Calculated properties

crystal, symmetry, case, theory, remark, result
"(Y, Al) co-substituted perovskite SrTiO3 (2 Y on Sr sites and 2 Al on Ti sites per 8 formula units)", -, "one quasi-random cell, stress-free, space group P1, pseudocubic axes a ≤ b ≤ c", LDA, "the same calculation in r2SCAN+rVV10 missed its lab check; the cell is polar, so this may be a frozen ferroelectric's response; omits the quantum motion that keeps real SrTiO3 non-polar", "soft-mode fraction of the ionic dielectric tensor component ε_ion,aa 0.13"
monoclinic HfO2, P21/c, "Se on O's site, charge +3, spin 1/2, on the O site with 3 Hf at a mean 2.08 Å, about C1 symmetry, nucleus: O with 4 Hf at 2.11 to 2.27 Å, 2.89 Å from the atom with the most spin", HSE06, this charge is never the stable one, principal component of A(¹⁷O) with the smallest absolute value -5.00 MHz; ¹⁷O principal hyperfine coupling constant (middle by magnitude) -5.07 MHz; largest-magnitude principal value of the ¹⁷O hyperfine tensor -14.2 MHz; core-polarisation term of the isotropic ¹⁷O HFCC 2.27 MHz
interstitial O in amorphous In-Ga-O with an In/Ga atomic ratio of 1/1, -, -, HISS, "a learned potential made the glass; not checked against measurements, and a related check on crystals missed", standard deviation over sites of the Fermi level at which charge states 0 and -2 have equal formation energy 0.23 eV; standard deviation over sites of the (0/-2) transition level above the valence band maximum 0.21 eV
amorphous Ga2O3, -, "Ga atom (with a share of the trapped electrons; neighbours O at 1.87, 1.87 and 1.92 Å; nearest metal Ga at 2.33 Å; 2.49 Å from the defect) at interstitial H (charge -1; as a hydroxyl; nearest metals Ga at 2.5 Å, Ga at 2.5 Å, Ga at 2.8 Å, Ga at 2.9 Å and Ga at 3.1 Å)", LAK ΔSCF on r2SCAN geometries, "not checked against measurements; a learned potential made the glass; metals trap two of the electrons; without the cell's charged background, about 0.2 eV higher per unit of positive charge", core-electron binding energy shift ΔCEBE of Ga 2p from the Ga mean in the defect-free film -0.69 eV
"m-ZrO2 (111) slab in vacuum (P21/c, 6 cation layers)", -, "bare, doped with 1 Ti for Zr per 49 Å² cell, dopants in the middle layers", r2SCAN+rVV10, not checked against measurements; the k-mesh can miss a band edge, "depth of the valence band maximum below the higher of the two surface vacuum levels 7.11 eV; ionization energy of the surface with the lower vacuum level 6.91 eV; electron affinity of the surface with the higher vacuum level 3.86 eV; electron affinity (E_vac − EC), lower-E_vac surface 3.66 eV; calculated E_gap (counting any surface states) 3.26 eV"
regular Si-Si bond with added N near the interface of SiO2 on Si0.5Ge0.5(001) strained to Si, -, 1.6 Å into the Si0.5Ge0.5 from interface 1, HSE06, one site in one model; the defect moves or rebonds away from this site; not checked against measurements, "Eb(N) at constant q = +1 (vs. free N atom, Eb > 0 means bound) 7.97 eV; binding energy relative to an isolated N atom (positive if bound) with the Fermi level at the valence band maximum of Si0.5Ge0.5 6.59 eV; energy gain on capture of a neutral N atom from vacuum (Fermi level at the centre of the Si0.5Ge0.5 gap, positive if exothermic) 6.22 eV"
amorphous In-Ga-Zn oxide (In:Ga:Zn = 2:3:1), -, "O atom (bonded to 3 In and 1 Ga; to 2 In and 1 Ga without the defect; 3.74 Å from the defect) at an O vacancy (charge 0; the missing O was bonded to 2 In, 1 Ga and 1 Zn; nearest metals Zn at 1.6 Å, Ga at 1.7 Å, In at 2.4 Å, In at 2.6 Å and In at 3.5 Å)", r²SCAN, not checked against measurements; a learned potential made the glass; with the core hole its sign may differ, "initial-state ΔBE(O 1s) vs. the O mean in the defect-free film 0.56 eV; ΔEB(O 1s, initial state) with respect to the same site in the defect-free cell 0.20 eV"
HfZrO4, "Pc, monoclinic", "C–Mg defect pair (C_O–Mg_Hf), polar orthorhombic phase, Hf and Zr in alternate (001) planes, charge +1, spin 1/2, on the O site with 2 Hf and 1 Zr at a mean 2.11 Å, about C1 symmetry, nucleus: Hf with 6 O at 2.10 to 2.27 Å and 1 C at 2.26 Å, 2.26 Å from the atom with the most spin", DD-PBE0 on HSE06 geometries, this charge is never the stable one; the isotropic part lacks core polarization, Hf-177 isotropic HFCC -10.3 MHz; ¹⁷⁷Hf dipolar HFC A_dip (A∥ = A_iso + 2A_dip) 4.20 MHz
TiAl, "P4/mmm, tetragonal", "L10 structure, in compression along [001], other stresses relaxed", r²SCAN, past the first instability in r2SCAN, stiffness of the softest long-wavelength acoustic mode at 12% compressive strain 13.7 GPa
zinc-blende CdTe, -, "Y dopant on a Cd site (Y_Cd), in its lowest form at each charge", r²SCAN, not checked against measurements, "defect relaxation volume in charge state +1 at EF = E_VBM 19.4 Å3; relaxation volume at charge +1, Fermi level at the bottom of the conduction band 32.2 Å3; strain derivative of the defect formation energy, dE_f/dε, for biaxial tension in the (001) plane, q = +1, EF at the VBM -32 meV/%; linear coefficient of E_f(ε) for uniaxial stress in the [110] direction, ε > 0 in tension, charge state +1, εF at the VBM -16 meV/%"
Ta, "Im-3m, cubic", "interstitial B (B_i), most stable site, B next to 6 Ta, B taken from α-rhombohedral B", PBEsol on rescaled r2SCAN geometries, the same calculation in r2SCAN missed its lab check on heats of solution, E_sol (no ZPE) 0.21 eV
interface model of orthorhombic Hf0.5Zr0.5O2(100) on a-SiO2, -, Si atom (bonded to 4 O at 1.58 to 1.78 Å; 2.6 Å from the defect's centre; 4.9 Å into the amorphous SiO2 from the interface) at an O vacancy (charge +2; 3.0 Å into the amorphous SiO2 from the interface) in a stack, PBEsol ΔSCF on HSE06 geometries, atoms' shifts narrowly missed their lab check; one small model of the interface; the alloy is an ordered stand-in; the frozen core made Si's shifts 12% too large in test molecules, Si 2p chemical shift relative to the same atom in the absence of the defect 1.99 eV; initial-state Si 2p binding energy shift relative to the same atom in the defect-free structure 2.05 eV; final-state contribution to the Si 2p core-level shift relative to the same atom without the defect -0.06 eV
gaseous W(CH3O)Br4, -, -, ωB97M-V//ωB97X-D3(BJ), -, spin multiplicity of the ground state 2
a-InGaZnO4 (cooling rate 3 K/ps), -, "O atom (bonded to 1 In, 2 Ga and 1 Zn at 1.89 to 2.17 Å), defect-free, quenched sample 6", r²SCAN, such values missed their lab check; a learned potential made the glass, ¹⁷O QCC (C_Q) 2.99 MHz; quadrupole asymmetry parameter η 0.47
"TS2 (Sn(OH)3-OSn(OH)3 + HF, Sn–O cleavage, SnO2 cluster model, aq.)", -, "6 further explicit waters, etchant at 1 mol/L, a path on which the metal first binds the new group; at this point: 2 H transfers", ωB97M-V/SMD//B3LYP-D4, -, bond order (Wiberg) of the Sn–O linkage to the departing fragment 0.33; q_IAO(central Sn) 1.99 e; leaving O atom charge (IAO) -0.75 e
amorphous SiO2 between TaN(001) electrodes with 4.0 more O per nm², -, Ta atom (bonded to 1 O at 2.04 Å and 5 N at 2.07 to 2.31 Å; bonded to the added O; 2.1 Å into the electrode from the electrode's outer plane) at interstitial O (3.3 Å into the electrode from the electrode's outer plane) in a stack, r²SCAN, one small model of the interface; includes a wider rearrangement of the stack, Bader partial charge q of tantalum (ground state) 2.00 e
(100)-oriented LiF surface, -, "ligand transfer F* + Al(NMe2)3 → NMe2* + AlF(NMe2)2, which hands NMe2 to a top Li atom (originally bonded to 5 F), 1.18 nm² cell", rev-vdW-DF2//r2SCAN+rVV10, r2SCAN+rVV10 missed its lab check on barriers; a higher saddle may lie on the way; a lower path may exist; a surface atom is also pulled from its site; the saddle may be that of another motion, activation energy from the adsorbed state 2.40 eV; apparent activation barrier relative to the separated reactants 1.26 eV; backward barrier from the adsorbed product state 0.41 eV
cadmoselite (CdSe), -, Mn dopant on a Cd site (Mn_Cd), r2SCAN+rVV10 with HSE06 band edges, a further charge may be stable; this method missed its lab check, single stable charge state of the dopant 0.00 e
otherwise H-covered 4H-SiC(0001), -, "reaction H(g) + NH2* → NH* + H2(g) (abstraction by a radical) at a surface Si atom, a neighbouring Si bears H, 0.98 nm² cell", transition-state theory on ωB97M-V//r2SCAN+rVV10, r2SCAN+rVV10 missed its lab check on barriers, "log rate (base 10, s⁻¹ per free site) with the gas at 1 Torr as the initial state, at 1100 °C 2.2; log rate (base 10, s⁻¹ per free site) with the gas at 1 Torr as the initial state, at 1350 °C 2.7; log rate (base 10, s⁻¹ per free site) with the gas at 1 Torr as the initial state, at 1600 °C 3.0"
a-In–Ga–Zn–O with cation ratio In:Ga:Zn = 1:3:2, -, "O atom (bonded to 2 Ga and 1 Zn; 3.63 Å from the defect) at an O vacancy holding one H (charge -1; as H on metal; the missing O was bonded to 2 Ga and 1 Zn; nearest metals Ga at 1.5 Å, Ga at 1.6 Å, Zn at 2.0 Å, Ga at 3.5 Å and Zn at 3.5 Å)", LAK on r2SCAN geometries, "such values missed their lab check; a learned potential made the glass; metals trap two of the electrons, and in HSE06 such forms are almost never as stable as charge +1", ¹⁷O QCC (C_Q) 5.36 MHz
InAl3P4, "P-43m, cubic", "Ca dopant on an In site (Ca_In), an ordered alloy, in the growth that favours it most, with chemical potentials relative to the elements of -2.4 eV for Ca and -0.52 eV for In", r2SCAN with HSE06 band edges, the defect may not keep this charge in a larger cell; not checked against measurements, charge-state +2 formation energy (EF at the VB maximum) 3.20 eV; charge-state +1 formation energy (EF at the VB maximum) 3.11 eV
a single Co adatom at an A step (with a square microfacet) of Pd(111), -, -, PBEsol, "the same calculation in r2SCAN+rVV10 missed its lab check on barriers; the adatom is metastable, as it's lower once it enters or rearranges the surface", "terrace hopping barrier, upper terrace 0.140 eV; hopping activation energy along the base of the step 0.659 eV; downhill hopping barrier across the step, from the upper edge 0.637 eV; ES barrier for descent by hopping, E_saddle(step) − E_saddle(terrace) 0.554 eV; step-down diffusion barrier via atomic exchange, relative to the upper-edge site 0.156 eV; additional step-edge barrier for exchange descent, taken as descent saddle energy minus terrace saddle energy 0.072 eV"
reaction of H2SO4 with WO2(OH)–OWO2OH (model compound for WO3) that cleaves the W–O linkage in aqueous solution, -, "3 further explicit waters, etchant at 1 mol/L, its parts already together, a path on which the metal first binds the new group", ωB97M-V/C-PCM//B3LYP-D4, "this method missed its lab check; the change with temperature is unreliable; the metal has fewer neighbors than in many solids, so may react far more easily than its film; the metal may hold too few waters; ωB97M-V's barriers on metals are below measured ones; forms with a further bridge, which can be much lower, were left out", "log10 k (Eyring, per bond, k in s⁻¹, 80 °C, 1 M preassociated etchant) 7.4; log10 k (Eyring, per bond, k in s⁻¹, 160 °C, 1 M preassociated etchant) 8.6"
fluorinated α-Al2O3(0001) (15.3 bridging F/nm²) after adsorption of 2.9 HF/nm², -, 1.37 nm² cell, r2SCAN+rVV10, "a rebuilt layer, which a real surface needn't reach; from a provisional projection", mean ICOHP per surviving O–Al back bond on the modified surface (lifted surface O bonded to 2 of the added H atoms) -4.07 eV